First-principles data

Task: estimate the r2SCAN+rVV10 result for Bi3SbTe2 (C2/c).
Answer: formation enthalpy -0.05 eV/atom

Task: estimate the r2SCAN+rVV10 result for RbK3Zn4Br12 (R32).
Answer: formation enthalpy -1.30 eV/atom

Q: What does DFT (r2SCAN) give for Rh3CuB2 (C2/m)?
A: The formation enthalpy is -0.25 eV/atom.

Task: estimate the r2SCAN+rVV10 result for Ba8As5H (I-4).
Answer: formation enthalpy -1.28 eV/atom

Q: What does r2SCAN+rVV10 give for SrSnS2 (Pmn2_1)?
A: The formation enthalpy is -1.45 eV/atom.

Task: estimate the DFT (r2SCAN) result for SrCa3Ag8 (R3m).
Answer: formation enthalpy -0.23 eV/atom

Q: What does DFT (r2SCAN) give for Sr2Ni3ZnGe4 (P-4m2)?
A: The formation enthalpy is -0.46 eV/atom.

Task: estimate the DFT (r2SCAN) result for GdCuAl3 (I4mm).
Answer: formation enthalpy -0.48 eV/atom

Q: What does r2SCAN+rVV10 give for C5H6CdCl3N3O2 (C2/c)?
A: The formation enthalpy is -0.41 eV/atom.

Task: estimate the r2SCAN+rVV10 result for MnCr4Te8 (R-3m).
Answer: formation enthalpy -0.42 eV/atom

Q: What does DFT (r2SCAN) give for RbTlCr2O8 (P-3)?
A: The formation enthalpy is -1.69 eV/atom.

Task: estimate the DFT (r2SCAN) result for Sc4Fe3In16 (P4/mmm).
Answer: formation enthalpy -0.17 eV/atom

Q: What does DFT (r2SCAN) give for TiRhGa2 (Cmcm)?
A: The formation enthalpy is -0.60 eV/atom.

Task: estimate the r2SCAN+U+rVV10 result for CsMo3Br3Cl4 (P-31c).
Answer: formation enthalpy -0.99 eV/atom

Task: estimate the DFT (r2SCAN) result for YScAg6 (C2/m).
Answer: formation enthalpy -0.19 eV/atom

Q: What does r2SCAN+rVV10 give for BaCuPuTe4 (P2_1/m)?
A: The formation enthalpy is -1.14 eV/atom.

Task: estimate the DFT (r2SCAN) result for ScZr2Cu4Si4 (Immm).
Answer: formation enthalpy -0.62 eV/atom

Task: estimate the r2SCAN+U result for KCr3F9 (Amm2).
Answer: formation enthalpy -2.98 eV/atom

Task: estimate the DFT (r2SCAN) result for Cu2Au2Zn3 (R-3m).
Answer: formation enthalpy -0.10 eV/atom

Task: estimate the DFT (r2SCAN) result for Cu2ZnAl2 (Pmmn).
Answer: formation enthalpy -0.18 eV/atom

Task: estimate the DFT (r2SCAN) result for Ca2Cu5Zn5 (Pmmm).
Answer: formation enthalpy -0.21 eV/atom

Task: estimate the r2SCAN+rVV10 result for La2PTe (R-3m).
Answer: formation enthalpy -1.91 eV/atom

Task: estimate the DFT (r2SCAN) result for Y5Sn2Si2 (Cmce).
Answer: formation enthalpy -0.85 eV/atom

Task: estimate the r2SCAN+rVV10 result for CsK2CuS2 (Pnnm).
Answer: formation enthalpy -1.08 eV/atom